Computed values

reaction Pt(CH2CHCH2)2* → Pt(CH2CHCH2)* + CH2CHCH2* on Si-terminated PtSi(011) (axes b < a < c) precovered with 3.8 CH2CHCH2 per nm², 1.58 nm² surface supercell by r²SCAN+rVV10//rev-vdW-DF2 (remark: the same calculation in rev-vdW-DF2 missed its lab check on clean surfaces' barriers; the layer rearranges into a higher form than its reference, and a lower one may exist; any barrier to entering the layer is left out; no saddle, and the path may rise further) → energy of the highest point on the proposed path relative to the gas-phase reactant -2.10 eV
the reaction Al(C2H5)2(Cp)* → Al(C2H5)2* + (Cp)* on Al-terminated NiAl(100) by rev-vdW-DF2 (remark: this method missed its lab check; no saddle was found on the path) → energy of the highest point on the proposed path relative to the gas-phase reactant -2.67 eV
the reaction Al(C2H5)2I* → Al(C2H5)2* + I* on Al/Cu-terminated θ-CuAl2(101) by r²SCAN+rVV10//rev-vdW-DF2 (remark: the same calculation in rev-vdW-DF2 missed its lab check; no saddle was found on the path; the top lies below the separated reactants or products) → energy of the highest point on the proposed path relative to the gas-phase reactant -1.94 eV
HCOOH* → COOH* + H* on Ru(0001) with 2.9 trimethylenemethane units per nm² preadsorbed, 1.02 nm² cell, tmm: trimethylenemethane by RPBE//rev-vdW-DF2 (remark: the barrier may be far too high, as the top wasn't joined to the reactant; any barrier to entering the layer is left out; no saddle, as the path falls straight to the products) → energy of the highest point on the proposed path relative to the gas-phase reactant 1.42 eV
reaction O2* → 2 O* on Al-terminated D023-ZrAl3(110) by rev-vdW-DF2 (remark: this method missed its lab check; it probably has a faster way to split; no saddle, as the path falls straight to the products; a reactant or product has no intact minimum) → energy of the highest point on the proposed path relative to the gas-phase reactant -3.30 eV
decomposition of surface-bound IrCl3 to surface-bound IrCl2 and Cl on Si-terminated IrSi(011) (b < a < c) bearing an H precoverage of 12.7 per nm², 1.57 nm² surface supercell by optB88-vdW//rev-vdW-DF2 (remark: the same calculation in rev-vdW-DF2 missed its lab check on clean surfaces' barriers; the barrier may be too high, as the path starts above the reactants' lowest state; no saddle, and the path may rise further) → energy of the highest point on the proposed path relative to the gas-phase reactant -2.96 eV
reaction Ru(acac)3* → Ru(acac)2* + acac* on Al-terminated RuAl(100) precovered with 1.9 CH3CH(CH2)CH3 per nm², 1.61 nm² cell, acac: acetylacetonate by rev-vdW-DF2 (remark: this method missed its lab check on clean surfaces' barriers; a lower path may have been missed; any barrier to entering the layer is left out; no saddle, and the path may rise further) → energy of the highest point on the proposed path relative to the gas-phase reactant -2.78 eV
elementary step MoBr4* → MoBr3* + Br* on B-covered Mo(110) with 23.2 preadsorbed B atoms per nm², 1.12 nm² surface supercell by optB88-vdW//rev-vdW-DF2 (remark: the same calculation in rev-vdW-DF2 missed its lab check on clean surfaces' barriers; no saddle was found on the path) → energy of the highest point on the proposed path relative to the gas-phase reactant -1.42 eV
MoO2Br2(a) → MoOBr2(a) + O(a) on Si-terminated Mo3Si(110) predosed to a coverage of 7.4 Br atoms/nm², 1.35 nm² surface supercell by optB88-vdW//rev-vdW-DF2 (remark: the same calculation in rev-vdW-DF2 missed its lab check on clean surfaces' barriers; the layer rearranges into a higher form than its reference, and a lower one may exist; any barrier to entering the layer is left out; no saddle, and the path may rise further) → energy of the highest point on the proposed path relative to the gas-phase reactant 0.37 eV
reaction Cl2* → 2 Cl* on Si-terminated NiSi2(111) by RPBE//rev-vdW-DF2 (remark: no saddle, as the path falls straight to the products; a reactant or product has no intact minimum) → energy of the highest point on the proposed path relative to the gas-phase reactant 0.12 eV
reaction Rh(CH2CHCH2)(CO)2* → Rh(CH2CHCH2)(CO)* + CO* on Si-terminated MnP-type RhSi(011) (axes b < a < c) precovered with 12.6 H per nm², 1.58 nm² surface supercell by RPBE//rev-vdW-DF2 (remark: the surface itself rearranges; the layer rearranges into a higher form than its reference, and a lower one may exist; no saddle was found on the path) → energy of the highest point on the proposed path relative to the gas-phase reactant 1.50 eV
Co(CO)3(NO)* ⟶ Co(CO)2(NO)* + CO* on Co/Si-terminated CoSi(100) with an I areal density of 4.3 atoms per nm², 1.17 nm² surface supercell by rev-vdW-DF2 (remark: this method missed its lab check on clean surfaces' barriers; the barrier may be far too high, as the top wasn't joined to the reactant; any barrier to entering the layer is left out; no saddle, as the path falls straight to the products) → energy of the highest point on the proposed path relative to the gas-phase reactant -1.04 eV
the reaction MoOCl4* → MoCl4* + O* on Si-terminated tetragonal MoSi2(112) precovered with 6.5 Cl per nm², 1.24 nm² cell by optB88-vdW//rev-vdW-DF2 (remark: the same calculation in rev-vdW-DF2 missed its lab check on clean surfaces' barriers; the surface itself rearranges; the layer rearranges into a higher form than its reference, and a lower one may exist; may include a further rebuilding of the surface; the barrier may be far too high, as the top wasn't joined to the reactant; any barrier to entering the layer is left out; no saddle, as the path falls straight to the products) → energy of the highest point on the proposed path relative to the gas-phase reactant -0.70 eV
decomposition of Co(CO)4* to Co(CO)3* + CO* on CO-covered Al/Co-terminated CoAl(110) at 4.4 CO/nm², 0.91 nm² surface supercell by r²SCAN+rVV10//rev-vdW-DF2 (remark: the same calculation in rev-vdW-DF2 missed its lab check on clean surfaces' barriers; no saddle, as the path falls straight to the products; the slab's lower magnetic state isn't used) → energy of the highest point on the proposed path relative to the gas-phase reactant -3.62 eV
SiH2Cl2* → SiHCl2* + H* on NbSi2(10-12), Si-terminated, 7.8 CH3 nm⁻² precoverage, 1.53 nm² surface supercell by rev-vdW-DF2 (remark: this method missed its lab check on clean surfaces' barriers; the surface itself rearranges; the layer rearranges into a higher form than its reference, and a lower one may exist; may include a further rebuilding of the surface; the barrier may be far too high, as the top wasn't joined to the reactant; any barrier to entering the layer is left out; no saddle, as the path falls straight to the products) → energy of the highest point on the proposed path relative to the gas-phase reactant 0.39 eV